DFT results

Mg2AsF (space group R3m) by HSE06 => calculated energy gap 1.8 eV
CdSnSe2 (space group P4mm) by MACE-MPA-0 (machine-learned potential) (remark: doubtful: it includes the strain energy of another functional's geometry) => enthalpy of formation -0.3 eV atom⁻¹